Calculations on As on N's site next to Mn on Ga's site in wurtzite GaN (P63mc) (charge +2, spin 1, about C3v symmetry, nucleus: Ga with 4 N at 1.93 to 1.95 Å, 5.82 Å from the atom with the most spin, mean of 6 alike) with hybrid DFT (HSE06) yield a quadrupole coupling eQVzz/h of ⁶⁹Ga of -6.71 MHz, a field-gradient asymmetry η of 0.22 and a net spin on the atom (in its Voronoi cell) of 0.000 electrons.